Calculated properties

Ca8CuAu2 [Cm] | r²SCAN | electrons per atom (filled shells, Cu 3d) 9.9 | band centre from the Fermi level (filled shells, Cu 3d) -2.83 eV | electrons per atom (filled shells, Au 5d) 9.8 | band centre from the Fermi level (filled shells, Au 5d) -4.88 eV
GaZn11Sc [C2/m] | r²SCAN | volume 14.9 Å³/atom